DFT results

With rev-vdW-DF2, we obtain for a nanosheet of GaSbSe3 (remark: doubtful) an electron affinity χ of 4.78 eV.
With SCAN, we obtain for a nanosheet of BN an electron affinity χ of 0.83 eV.
Calculations on a nanosheet of CdI2 with PBE0@PBE yield an electron affinity χ of 3.13 eV.
Calculations on a sheet of Bi5SbS9 with HSE03 yield an electron affinity χ of 5.22 eV.
With BLYP, we obtain for a sheet of GeSSe (remark: doubtful) an electron affinity χ of 5.25 eV.
With HSEsol, we obtain for a nanosheet of ordered Mo0.25W0.75Se2 an electron affinity χ of 3.52 eV.
With HSE06@PBE, we obtain for a nanosheet of SeTeW an electron affinity χ of 3.31 eV.
With optB88-vdW, we obtain for a nanosheet of SSeZr (isotropic in-plane strain of +3%) (remark: doubtful) an electron affinity χ of 5.19 eV.
Calculations on a sheet of WPCl with GGA-PBEsol (remark: doubtful) yield an electron affinity χ of 5.55 eV.
With HSE, we obtain for a sheet of SnPt2Se6 an electron affinity χ of 4.27 eV.
Calculations on a nanosheet of CdGeI6 with r²SCAN yield an electron affinity χ of 5.76 eV.
With r2SCAN+rVV10, we obtain for a nanosheet of Se6SnTiZr an electron affinity χ of 5.49 eV.
Calculations on a sheet of SnPtS4 (+3.6% biaxial strain in its plane) with GGA-PBE yield an electron affinity χ of 4.89 eV.
With LDA, we obtain for a sheet of AsTeCl an electron affinity χ of 4.51 eV.
With GGA-PBE, we obtain for a nanosheet of Cl2Co (uniaxial ε = +2% along the shortest lattice translation) an electron affinity χ of 5.90 eV.
Calculations on a nanosheet of Sc2SeTe2 with GGA-PBEsol yield an electron affinity χ of 5.05 eV.
With vdW-DF-cx, we obtain for a nanosheet of SeTeZr (isotropic in-plane strain of +3%) (remark: doubtful) an electron affinity χ of 4.87 eV.
Calculations on a nanosheet of Sb2Se3 with GGA-PBE yield an electron affinity χ of 4.48 eV.
With revPBE, we obtain for a nanosheet of MoS2 (isotropic in-plane strain of -1.6%) an electron affinity χ of 3.87 eV.
With revTPSS, we obtain for a nanosheet of GaTe (isotropic in-plane strain of +2.4%) an electron affinity χ of 3.84 eV.
With GGA-PBE, we obtain for a sheet of InGaSSe (remark: doubtful) an electron affinity χ of 4.69 eV.
Calculations on a nanosheet of ordered MoS1.5Se0.5 with HSE06@PBE yield an electron affinity χ of 3.80 eV.
With revPBE, we obtain for a sheet of PtTe2 (+2% biaxial strain in its plane) an electron affinity χ of 4.04 eV.
With GGA-PBE, we obtain for a nanosheet of ordered SnS0.5Se0.5 (using the Ge2SSe cell parameters) (remark: doubtful: it relaxed to a cell whose proportions differ from the given one's by over 8%) an electron affinity χ of 3.38 eV.